First-principles data

Q: What does HSE06 (partly with r2SCAN force constants) + T-matrix and Boltzmann transport give for a selenium dopant on an oxygen site in monoclinic hafnium(IV) oxide (P21/c) (mean over directions, uncharged defect, Se relaxed away from the 3-coordinated O lattice site) (remark: the same calculation in r2SCAN missed its lab check; the host's anharmonic force constants fit less well than usual)?
A: The number density of defects degrading the 300 K lattice thermal conductivity by 10% is 3.8e+19 cm^-3 and the number density of defects degrading the 300 K lattice thermal conductivity by 50% is 6.1e+20 cm^-3.

Q: What does binary-encounter-Bethe (BEB) theory on G0W0 levels//ωB97X-D3(BJ) give for gaseous Zr(OMe)4(OH2) (name: aquatetramethoxozirconium) (remark: not checked against measurements)?
A: The peak total electron-impact ionisation cross-section is 27.2 Å² and the electron energy at which the ionization cross section peaks is 82 eV.